r2SCAN+rVV10 predicts that a surface O atom (bonded to Si; accepting 3 H bonds from N; level with the adsorbate-free surface's top heavy atom) beside reacted Ta(NtBu)(NEt2)3 (turned into C16H40N4Ta (with H from the slab, with no bond to the surface)) on β-Si3N4(0001) surface with 6.0 OH and 6.0 NH groups per nm² (coverage = 0.67/nm2) (remark: the surface is metastable, as it has a lower form; other products may be lower) has an O–Si bond length of 1.58 angstrom and a minimum H···A hydrogen-bond distance with this atom as acceptor A and N as donor of 1.55 angstrom.